[DFT (PBEsol)] aluminum (Fm-3m), randomly placed W atoms on Al sites, 5.8 per 100 lattice sites: mass density = 3.76 g/cm³, volume dilatation referred to a perfect lattice of as many sites (uncertain by no less than 0.5 percentage points) = -1.9 %